Computed values

| crystal | symmetry | system | method | remark | result |
|---|---|---|---|---|---|
| Sr<sub>2</sub>ZnHfS<sub>5</sub> | Cmc2<sub>1</sub> | - | r²SCAN | signs depend on the cell's orientation | piezoelectric strain constant d15 2.8 pC/N; piezoelectric strain constant d24 -2.1 pC/N; piezoelectric strain constant d31 -0.5 pC/N; piezoelectric strain constant d32 -1.3 pC/N; piezoelectric strain constant d33 8.6 pC/N |
| YGeF<sub>7</sub> | P2<sub>1</sub>/c | at a temperature of 600 K | r²SCAN | - | cubic force at classical thermal amplitudes (% of harmonic) 23; four-phonon share of heat-carrying phonon scattering in per cent 17; percentage contribution of tunneling to thermal conductivity 35 |
| Mg2Al2Te2Se3 | P-3m1 | holes | r2SCAN with spin–orbit coupling | - | thermopower S with 1e+18 carriers/cm³ at 900 K 702 μV K⁻¹; thermopower S with 1e+19 carriers/cm³ at 900 K 505 μV K⁻¹; thermopower S with 1e+20 carriers/cm³ at 900 K 314 μV K⁻¹; thermopower S with 1e+21 carriers/cm³ at 900 K 147 μV K⁻¹ |
| Ru<sub>2</sub>NbAl | Fm-3m | p-type transport | HSE06 with spin–orbit coupling | - | max. power factor/τ (Seebeck magnitude ≥ 100 μV/K, T = 300 K) 9.0 ×10¹⁰ W/(m K² s); max. power factor/τ (Seebeck magnitude ≥ 100 μV/K, T = 600 K) 41 ×10¹⁰ W/(m K² s) |
| ScPd<sub>5</sub>As | P4/mmm | - | r²SCAN | - | electrical resistivity at 300 K 17.0 μΩ·cm |
| silver hexafluorotantalate (AgTaF<sub>6</sub>) | P-31c | p-type transport | HSE06 with spin–orbit coupling | The holes are so heavy that they may hop rather than move in bands, which the calculation assumes | thermopower S with 1e+18 carriers/cm³ at room temperature 803 μV K⁻¹; thermopower S with 1e+19 carriers/cm³ at room temperature 604 μV K⁻¹; thermopower S with 1e+20 carriers/cm³ at room temperature 406 μV K⁻¹; thermopower S with 1e+21 carriers/cm³ at room temperature 208 μV K⁻¹ |
| Sr<sub>3</sub>Al<sub>3</sub>N<sub>5</sub> | P-1 | at a temperature of 600 K | r²SCAN | - | κ<sub>L</sub> 2.9 W m⁻¹ K⁻¹; phonon thermal conductivity of the isotopically pure crystal 2.9 W m⁻¹ K⁻¹; κ<sub>L</sub> at 100 nm grain size 2.2 W m⁻¹ K⁻¹; phonon thermal diffusivity D<sub>ph</sub> 1.1 mm²/s; constant-volume volumetric heat capacity ρc_v 2.60 MJ/(m³ K); anharmonic phonon line width in % of frequency (heat-capacity-weighted average) 2.9 |
| InGaO<sub>3</sub> | R-3 | - | r²SCAN | - | √⟨u_c²⟩ of In at 298 K 0.066 Å; 298 K rms displacement ⟨u_⊥c²⟩^(1/2) of indium atoms 0.062 Å; √⟨u_c²⟩ of Ga at 298 K 0.066 Å; 298 K rms displacement ⟨u_⊥c²⟩^(1/2) of gallium atoms 0.061 Å; √⟨u_c²⟩ of O at 298 K 0.075 Å; 298 K rms displacement ⟨u_⊥c²⟩^(1/2) of oxygen atoms 0.069 Å |
| ordered InAs<sub>0.875</sub>P<sub>0.125</sub> | F-43m | p-type transport | HSE06 with spin–orbit coupling | - | thermopower S with 1e+18 carriers/cm³ at 600 K 517 μV K⁻¹; thermopower S with 1e+19 carriers/cm³ at 600 K 353 μV K⁻¹; thermopower S with 1e+20 carriers/cm³ at 600 K 179 μV K⁻¹; thermopower S with 1e+21 carriers/cm³ at 600 K 72 μV K⁻¹ |
| ordered GeTe<sub>0.75</sub>Se<sub>0.25</sub> | R3m | mobile electrons | r2SCAN with spin–orbit coupling | The undoped crystal's own electrons and holes change the coefficient by 10 μV/K or more up to 10¹⁸ per cm³ at 300 K, up to 10¹⁹ at 600 K and up to 10²⁰ at 900 K, and the second set's often at heavier doping and lower temperature too. Those values, of which some even have their sign reversed, hang on the gap, and on giving electrons and holes the same relaxation time. r2SCAN usually makes a gap too narrow. HSE06 gives these bands a gap of 0.42 eV | maximum PF/τ at room temperature 10 ×10¹⁰ W/(m K² s); maximum PF/τ at 600 K 45 ×10¹⁰ W/(m K² s); maximum PF/τ at 900 K 96 ×10¹⁰ W/(m K² s) |
| Li<sub>2</sub>SeO<sub>4</sub>·H<sub>2</sub>O | P2<sub>1</sub> | - | r²SCAN | - | Se a-axis RMS displacement at 298 K 0.108 Å; RMS atomic displacement (Se, b axis, 298 K) 0.102 Å; √⟨u_c²⟩ of Se at 298 K 0.098 Å; O a-axis RMS displacement at 298 K 0.141 Å; RMS atomic displacement (O, b axis, 298 K) 0.144 Å; √⟨u_c²⟩ of O at 298 K 0.138 Å |
| chalcopyrite copper iron sulfide | - | - | r2SCAN and HSE06 | - | maximum thickness-shear electromechanical coupling coefficient k² 0.0 %; maximum e<sub>31</sub>,f 0.09 C/m2; maximum energy harvesting figure of merit 0.1 GPa |
| AgCuInGaTe<sub>4</sub> | I-4 | - | HSE06 with spin–orbit coupling | - | σ/τ (undoped, 600 K) 0.00040 ×10¹⁸ per Ω m s; σ/τ (undoped, 900 K) 0.014 ×10¹⁸ per Ω m s |
| SrAgScS3 | P21/m | - | HSE06 with spin–orbit coupling | - | intrinsic S at T = 900 K (DOS scattering model) -636 μV K⁻¹ |
| SrWF<sub>6</sub> | P-1 | - | r2SCAN+U | - | energy above the convex hull 0.0 meV/atom; mass per unit volume 5.15 g/cc |
| LuBi<sub>3</sub>O<sub>6</sub> | R-3 | - | r²SCAN | - | band center of the strongest IR absorption 261 cm^-1; I<sub>IR</sub> of the strongest band 2649 km/mol; total integrated IR intensity 9695 km/mol; highest polar LO phonon frequency 621 cm^-1 |
| BiSc<sub>3</sub>(BO<sub>3</sub>)<sub>4</sub> | R32 | mobile electrons | r2SCAN with spin–orbit coupling | - | maximum PF/τ at room temperature 7.1 ×10¹⁰ W/(m K² s); maximum PF/τ at 600 K 12 ×10¹⁰ W/(m K² s); maximum PF/τ at 900 K 13 ×10¹⁰ W/(m K² s) |
| yttrium orthovanadate (YVO<sub>4</sub>) | I4<sub>1</sub>/amd | mobile electrons | r2SCAN with spin–orbit coupling | - | thermopower S with 1e+18 carriers/cm³ at 600 K -609 μV K⁻¹; thermopower S with 1e+19 carriers/cm³ at 600 K -412 μV K⁻¹; thermopower S with 1e+20 carriers/cm³ at 600 K -221 μV K⁻¹; thermopower S with 1e+21 carriers/cm³ at 600 K -74 μV K⁻¹ |
| La(CN<sub>2</sub>)F | P2<sub>1</sub>/m | - | r²SCAN | - | La root mean square displacement (1D RMSD) at 0 K 0.034 Å; C root mean square displacement (1D RMSD) at 0 K 0.058 Å; N root mean square displacement (1D RMSD) at 0 K 0.065 Å; F root mean square displacement (1D RMSD) at 0 K 0.062 Å |
| Sr<sub>5</sub>Bi<sub>3</sub> | P6<sub>3</sub>/mcm | - | r2SCAN+rVV10 | - | F<sub>vib</sub> including zero-point energy at 50 K 14 meV/atom; F<sub>vib</sub> including zero-point energy at 100 K 5 meV/atom; F<sub>vib</sub> including zero-point energy at 200 K -29 meV/atom; F<sub>vib</sub> including zero-point energy at 298 K -75 meV/atom; F<sub>vib</sub> including zero-point energy at 600 K -261 meV/atom; F<sub>vib</sub> including zero-point energy at 1000 K -567 meV/atom |
| SrSn<sub>2</sub>S<sub>4</sub> | Pnma | - | r2SCAN+rVV10 | has imaginary modes | most negative phonon frequency -22 cm^-1; highest lattice vibrational frequency 381 cm^-1; highest LO phonon frequency at Γ 380 cm^-1 |
| NaScGe2O6 | C2/c | electrons | r2SCAN with spin–orbit coupling | - | thermopower S with 1e+18 carriers/cm³ at 600 K -493 μV K⁻¹; thermopower S with 1e+19 carriers/cm³ at 600 K -298 μV K⁻¹; thermopower S with 1e+20 carriers/cm³ at 600 K -125 μV K⁻¹ |
| LiTeI<sub>4</sub> | Cccm | - | r2SCAN+rVV10 | - | formation enthalpy -0.52 eV/atom |
| molybdenum sulfide selenide (MoSeS) | P-3m1 | - | r2SCAN+rVV10 and r2SCAN | - | band center of the strongest IR absorption 352 cm^-1; I<sub>IR</sub> of the strongest band 43.6 km/mol; total integrated IR intensity 67.0 km/mol; highest polar LO phonon frequency 441 cm^-1 |